DFT results

* a shorted capacitor of wurtzite Al0.86Sc0.14N (0001) between Mo(111) electrodes, 8 cation planes thick, ordered alloy with zigzag chains of the rarer cation, bcc Mo strained to fit the film, abrupt single-domain model: r2SCAN+rVV10 (remark: not checked against measurements; the electrode is strained by up to 5.8%) mid-film out-of-plane polarization as a fraction of the bulk value 100 %
* rutile germania, Al$_{Ge}$, charge 0, spin 1/2, about Cs symmetry, nucleus: Ge with 6 O at 1.83 to 1.98 Å, 1.98 Å from the atom with the most spin: HSE06 ⁷³Ge quadrupolar coupling constant 22.7 MHz, η$_{EFG}$ 0.33, site spin magnetisation (Voronoi-cell integration) -0.008 electrons, s-orbital spin population in the atom's PAW sphere -0.002 electrons, net p-electron spin within the atom's projector augmented-wave sphere -0.007 electrons, N$_{d}$↑ − N$_{d}$↓ in the atom's PAW sphere -0.002 electrons
* alpha-Al2O3 (R-3c), Pd on Al's site, charge +1, no free-carrier scattering, 1e20 defects/cm³, 300 K, relaxation-time approximation: PBEsol (partly with r2SCAN force constants) + T-matrix and Boltzmann transport (remark: the same calculation in r2SCAN missed its lab check on dopants that give free carriers; the defect's scattering is probably a little low) vibrational frequency below which modes carry 50% of the phonon heat flux 4.2 THz, Λ$_{ph}$ at 50% cumulative κ$_{ph}$ 44 nm
* HCO on Ir(111) with 11.6 preadsorbed F atoms per nm², 1.03 nm² cell: optB88-vdW//rev-vdW-DF2 (remark: the same calculation in rev-vdW-DF2 missed its lab check on clean surfaces) formation energy taking CH$_{4}$(g), H$_{2}$O(g) and H$_{2}$(g) as reference states 0.73 eV, ΔE$_{ads}$ relative to the clean surface (positive = weaker adsorption) -0.36 eV
* amorphous In-Ga-Zn oxide (In:Ga:Zn = 2:1:2), O atom (bonded to 3 In and 1 Zn; 3.10 Å from the defect) at an O vacancy holding one H (charge +1; as H on metal; the missing O was bonded to 3 In; nearest metals In at 2.1 Å, In at 2.1 Å, In at 2.6 Å, In at 3.3 Å and Zn at 3.5 Å): LAK on r2SCAN geometries (remark: such values missed their lab check; a learned potential made the glass) electric quadrupole coupling constant C_Q of the O-17 nucleus 1.80 MHz
* homogeneous gas reaction in which Rh(CH$_{2}$CHCH$_{2}$)$_{3}$ and Al(CH$_{3}$)$_{2}$Cl swap ligands to yield Rh(CH$_{2}$CHCH$_{2}$)$_{2}$Cl and Al(CH$_{2}$CHCH$_{2}$)(CH$_{3}$)$_{2}$: transition-state theory with Eckart tunneling on ωB97M-V//ωB97X-D3(BJ) (remark: not checked against measurements; in ωB97M-V at 300 °C it's limited by the products' separation, so only an upper bound) log10(k$_{∞}$/cm³ molecule⁻¹ s⁻¹) at 100 °C -24.4, log10(k$_{∞}$/cm³ molecule⁻¹ s⁻¹) at 200 °C -21.0, log10(k$_{∞}$/cm³ molecule⁻¹ s⁻¹) at 300 °C -18.8, log10(k$_{∞}$/cm³ molecule⁻¹ s⁻¹) at 400 °C -17.8
* amorphous SiO$_{2}$ slab bearing 4.1 OH per square nanometer of surface, band of the Si-O stretch of OH bonded to Si (mixed with the motion of the slab's own bonds; the lower in wavenumber of 2 such; one mode per cell) at the reacting site before the step O-H* + O-Hf(C5H5)(NMe2)2* → (O)2Hf(C5H5)(NMe2)* + HNMe2 (earlier: HfCp(NMe2)3 binds at O-H and loses NMe2 as HNMe2), 1.5 nm² cell: rev-vdW-DF2 (remark: not checked against measurements; one small patch, and a learned potential made the glass) IR band intensity per simulation cell (electric field along the surface normal) 1.2 km/mol
* P21/c monoclinic phase of HfO$_{2}$ with Fe dopants at 6.25% of cation sites and charge-neutralizing O vacancies at 1.56% of sites, stress-free, one quasi-random Hf30Fe2O63 cell: PBEsol (remark: not checked against measurements) relative energy (polar Pca2_1 phase = 0) -63.4 meV per formula unit